Computed values

When an In atom (bonded to 6 O; 2.79 Å from the defect) at interstitial H (charge +1; as a hydroxyl; nearest metals In at 2.6 Å, In at 2.7 Å, In at 2.8 Å, In at 2.9 Å and In at 3.1 Å) in amorphous In$_{2}$O$_{3}$ (a-In$_{2}$O$_{3}$) is calculated with r2SCAN (remark: not checked against measurements; a learned potential made the glass; without the cell's charged background, about 0.2 eV higher per unit of positive charge; with the core hole its sign may differ), the initial-state In 1s binding-energy shift (relative to its element's mean in the defect-free film) is -0.06 eV and the initial-state In 1s binding-energy shift (relative to the same atom without the defect) is 0.23 eV.
We ran PBE0-D3(BJ)//ωB97X-D3(BJ) on the gas-phase dissociative ionization e⁻ + nPrOH → CH2CH2OH + CH3⁺ + 2 e⁻ (parent molecule: 1-propanol) and found that its thermochemical threshold energy at 0 K is 13.68 eV.
We ran r²SCAN+rVV10 on one iridium atom on an unsupported, defect-free hexagonal bilayer of SiO$_{2}$ (remark: this method missed its lab check; the top is a crossing of two electronic states) and found that its energy relative to the free atom (at the transition state for passing through) is 0.07 eV and its energy relative to bulk Ir (at the transition state for passing through) is 7.65 eV.
We ran r²SCAN+rVV10 on CO/hydroxylated α-Al$_{2}$O$_{3}$(0001), bridging OH density 15.3 nm⁻² (non-dissociative adsorption, θ = 0.73 nm⁻²) and found that its shortest nonbonded distance from adsorbate C to surface H is 2.39 Å and its largest change in C-O bond length on adsorption is 0.002 Å.
We ran r2SCAN on SiGe:B (F-43m, N_B = 2.2×10²⁰ cm⁻³, 0.926% of Ge sites) (atomically ordered alloy, neutral dopants on a regular lattice, r2SCAN cell of the dopant-free crystal, SOC off) (remark: not checked against measurements) and found that its band velocity relative to the undoped band's (corrected for the array's band folding, at the Fermi surface) is 0.99, its spectral weight kept by the unfolded band (at the Fermi surface) is 99 %, its share of the band on B (at the Fermi surface) is 0.6 % and its share of the band on the replaced atom before doping (at the Fermi surface) is 0.6 %.
We ran r²SCAN on r²SCAN+rVV10 geometries on a surface O atom (bonded to 3 Ir, and to Zr of the adsorbate; 0.1 Å above the adsorbate-free surface's top heavy atom) beside intact adsorbed ZrCl4 on Ir(111)-(2×2)-O (θ = 1/4, fcc sites) (coverage 0.98 × 10¹⁴ cm⁻²) and found that its Bader charge of O (ground state) is -0.99 e and its Bader charge of O (with the core hole, counting its charge) is -0.72 e.
When CH$_{3}$CHC adsorbed on the (110) facet of Al$_{3}$Ti with Al as the terminating layer is calculated with rev-vdW-DF2, the net Bader charge on the adsorbate is -1.70 e, the work function change on adsorption (one adsorbate per 1.4 nm²) is -0.23 eV and the highest harmonic wavenumber of the adsorbate is 2996 cm-1.
We ran r2SCAN on a Ga atom (bonded to 4 O; 3.50 Å from the defect) at an O vacancy holding one H (charge +1; as H on metal; the missing O was bonded to 1 In, 1 Ga and 1 Zn; nearest metals Ga at 1.7 Å, Zn at 2.0 Å, In at 2.3 Å, Ga at 2.8 Å and Ga at 3.3 Å) in amorphous InGaZnO4 of low density (5.53 g/cm³) (remark: not checked against measurements; a learned potential made the glass; includes a lasting rearrangement of the glass; without the cell's charged background, about 0.2 eV higher per unit of positive charge; with the core hole its sign may differ) and found that its initial-state Ga 1s binding-energy shift (relative to its element's mean in the defect-free film) is 0.32 eV and its initial-state Ga 1s binding-energy shift (relative to the same atom without the defect) is -0.03 eV.
When a surface O atom (bonded to H and Si, and to In of the adsorbate; donating an H bond to O; level with the adsorbate-free surface's top heavy atom) beside intact adsorbed InMe3 on Si(100)-(2×1), with one OH and one H on each dimer, and every OH on the same side of the row (coverage 0.85 per nm²) is calculated with r²SCAN ΔSCF on r²SCAN+rVV10 geometries (remark: its lab check passed, but had no case like this), the core-level O 1s binding energy (from the vacuum level of the adsorbate-free surface, calibrated to one measured line) is 536.83 eV.
We ran r²SCAN+rVV10 on the reaction Si-N + H2 → Si-H + H-N of one molecule with one Si-N bond in amorphous Si3N4 (at one 1.66 Å bond picked for a low transition state and for a low product, with the attacked Si bonded to 4 N, and the leaving N to 2 Si at an angle of 113° to the bond) (remark: a learned potential made the glass; the attacked bond doesn't fully break) and found that its zero-point correction to the transition-state energy (relative to the free gas and the empty glass) is 0.14 eV and its zero-point correction to the reaction energy (from the free gas and the empty glass) is 0.26 eV.
We ran RPBE + transition-state theory with r²SCAN vibrations on Ru2Si in Pnma (stoichiometric crystal) (remark: the same calculation in r2SCAN missed its lab check on diffusion in compounds; a lower path may exist) and found that its Arrhenius activation energy at 300 °C of the net-transport (not tracer) diffusivity of Si (along b) is 3.37 eV, its log10 of the net-transport (not tracer) diffusivity of Si in cm²/s at 100 °C (along b) is -46.5, its log10 of the net-transport (not tracer) diffusivity of Si in cm²/s at 300 °C (along b) is -30.8 and its log10 of the net-transport (not tracer) diffusivity of Si in cm²/s at 400 °C (along b) is -26.4.
We ran r²SCAN molecular dynamics on a recoiling Ge atom in SiGe in F-43m (bonded to 4 Si, 144-atom cell at 0 K, kicked about 3° off [110], 33° from pointing at a bonded neighbour, on a line that passes 0.2 Å from the Ge atom 3.9 Å ahead) and found that its greatest kinetic energy of any other atom (after a recoil of 20.6 eV) is 4.7 eV, its greatest kinetic energy of any other atom (after a recoil of 24.8 eV) is 5.5 eV, its greatest kinetic energy of any other atom (after a recoil of 27.1 eV) is 6.1 eV and its greatest kinetic energy of any other atom (after a recoil of 29.7 eV) is 7.3 eV.